{"formula": "WMoN2", "sg": "P-6m2", "xc": "r²SCAN", "mass density [g/cm^3]": 12.64, "nearest-neighbor distance averaged over all atoms [Å]": 2.156, "cell parameter a [Å]": 2.848, "length of lattice vector c [Å]": 23.03}
{"formula": "cubic Cs2GeI6", "sg": "Fm-3m", "case": "uniaxially strained by -2.4% along [110]", "xc": "GGA-PBEsol", "mass density [g/cm^3]": 5.054, "nearest-neighbor distance averaged over all atoms [Å]": 3.018, "shortest Ge–X distance (X in the first shell) [Å]": 2.761, "maximum distance from Ge to its first-shell neighbors [Å]": 2.772}